Rb4TlCu3F12 (Im-3m, no. 229); r2SCAN+U; ⟨V_Bader⟩(Rb): 23.1 Å3; ⟨V_Bader⟩(Tl): 18.1 Å3; ⟨V_Bader⟩(Cu): 8.8 Å3; ⟨V_Bader⟩(F): 13.8 Å3
LaRhAl (Pbcm, no. 57); DFT (r2SCAN); ⟨V_Bader⟩(La): 23.1 Å3; ⟨V_Bader⟩(Rh): 28.4 Å3; ⟨V_Bader⟩(Al): 12.8 Å3